DFT results

- orthorhombic TaNb2C3 (space group Immm): r2SCAN+SOC ΔEf -0.71 eV per atom
- monoclinic W2SiGe3 (space group C2): vdW-DF3-opt2 (remark: doubtful: it includes the strain energy of another functional's geometry) ΔEf 0.11 eV per atom
- Zn2SnTe4 (space group I-4): DFT-LDA ΔEf -0.26 eV per atom
- Pb7Se5Te2 (space group R-3m): r2SCAN+rVV10 ΔEf -0.62 eV per atom
- rhombohedral TaCu3S3Se (space group R3m): r2SCAN meta-GGA ΔEf -0.71 eV per atom
- trigonal W3HfS6Te2 (space group P3m1): DFT-LDA (remark: doubtful: it includes the strain energy of another functional's geometry) ΔEf -0.85 eV per atom
- monoclinic InCsS2 (space group C2/c): MACE-MPA-0 (machine-learned potential) ΔEf -0.93 eV per atom
- monoclinic Rh3Y2LaC6 (space group C2): r2SCAN meta-GGA ΔEf -0.48 eV per atom
- tetragonal Au2CaAs2 (space group I4/mmm): DFT (PBEsol) ΔEf -0.40 eV per atom
- La3LuCu4O4 (space group I4mm): SevenNet-l3i5 (machine-learned potential) ΔEf -1.78 eV per atom
- orthorhombic KGeNO (space group Pmmn): HSE06 hybrid DFT ΔEf -0.59 eV per atom
- MgHg4S3Te2 (space group R3m): HSE06 hybrid DFT ΔEf -0.37 eV per atom
- Mg3Zn4S7 (space group R3m): r2SCAN+D3(BJ) (remark: doubtful: it includes the strain energy of another functional's geometry) ΔEf -1.31 eV per atom
- tetragonal InSc2ZnN (space group P4/mmm): MACE-MPA-0 (machine-learned potential) ΔEf -0.76 eV per atom
- Ga4PAsSb2 (space group R3m): r2SCAN+rVV10 ΔEf -0.27 eV per atom
- ScTiO (space group P4/nmm): rVV10 ΔEf -2.07 eV per atom